Calculated properties

| Crystal | Space group | System | Theory | Remark | Result | expt. |
|---|---|---|---|---|---|---|
| SiC | P42/mnm | -1% uniaxial strain along [100] | r2SCAN meta-GGA | - | lowest zone-centre optic mode frequency (negative when imaginary) 154.0 cm^-1; lattice thermal conductivity (κ_xx + κ_yy + κ_zz)/3 at 300 K 427.3 W/m-K; lattice thermal conductivity perpendicular to the c axis at 300 K 363.4 W/m-K; κ_L,c(300 K) 555.2 W/m-K; Tr(κ_L)/3 at 300 K with zero isotopic mass variance 467.2 W/m-K | unstrained SiC (4H, P63mc): thermal conductivity = 345 W/(m K) (single crystal, along c, 300 K, semi-insulating); unstrained SiC (6H, P63mc): thermal conductivity = 490 W/(m K) (single crystal, in the basal plane, 300 K, high purity); unstrained SiC (phase not stated): thermal conductivity = 4.9 W/(cm K), or 490 W/(m K) (approximate) |
| Sn2Ge3S2Te3 | #8 | -1% [100] uniaxial strain | r2SCAN meta-GGA | - | lowest zone-centre optic mode frequency (negative when imaginary) 31.87 cm^-1 | - |
| LaTaNbCu2 | I-4m2 | - | PET-OMAD-S (machine-learned potential) | - | lowest zone-centre optic mode frequency (negative when imaginary) 69.94 cm^-1 | - |
| YTlSe2 | #194 | - | PET-OMat-S (machine-learned potential) | - | lowest zone-centre optic mode frequency (negative when imaginary) 31.15 cm^-1 | - |
| MgCd2ZnSe4 | #111 | - | DFT-LDA | - | lowest zone-centre optic mode frequency (negative when imaginary) 36.26 cm^-1 | - |
| TaVMoRu | #99 | biaxial ε_∥ = +0.5%, (100) plane | HSE06 hybrid DFT | - | lowest zone-centre optic mode frequency (negative when imaginary) 133.7 cm^-1 | - |
| YZr2N3 | #139 | +1% biaxial strain in (001), no Poisson relaxation | r2SCAN meta-GGA | - | lowest zone-centre optic mode frequency (negative when imaginary) 174.9 cm^-1 | - |
| Sr4SbBiO | I4mm | - | MACE-MPA-0+D3(BJ) (machine-learned potential) | - | lowest zone-centre optic mode frequency (negative when imaginary) 58.06 cm^-1 | - |
| ε-InSe | P-6m2 | +1% uniaxial strain along [11-20] | HSE06+D3 | - | lowest zone-centre optic mode frequency (negative when imaginary) 12.78 cm^-1 | - |
| TiSn2Se6 | C2/m | - | r²SCAN+rVV10 | - | lowest zone-centre optic mode frequency (negative when imaginary) -109.7 cm^-1 | - |
| TaTiSi | Cmcm | - | DFT (PBEsol) | - | lowest zone-centre optic mode frequency (negative when imaginary) 94.10 cm^-1 | - |
| Ir2ZnGa | #123 | - | DFT (PBEsol) | - | lowest zone-centre optic mode frequency (negative when imaginary) 97.02 cm^-1; basal-plane ρ_e-ph at 300 K 3.038 μΩ cm; c-axis electron-phonon resistivity at 300 K 3.284 μΩ cm; EPC constant λ 0.122; average distance an electron travels between collisions at 300 K 36.79 nm | - |
| V2Ni | Fmmm | -1% biaxial strain in the (010) plane | r2SCAN meta-GGA | - | lowest zone-centre optic mode frequency (negative when imaginary) 144.6 cm^-1 | - |
| AgCuIn2Se4 | #82 | under +4.5% shear between [001] and [100] | DFT (PBEsol) | - | lowest zone-centre optic mode frequency (negative when imaginary) 39.19 cm^-1 | - |
| WRu2 | P-1 | - | MACE-MPA-0 (machine-learned potential) | doubtful | lowest zone-centre optic mode frequency (negative when imaginary) 18.02 cm^-1 | - |
| MgZnHg2SeTe3 | Pmm2 | - | HSE06 hybrid DFT | - | lowest zone-centre optic mode frequency (negative when imaginary) 25.76 cm^-1 | - |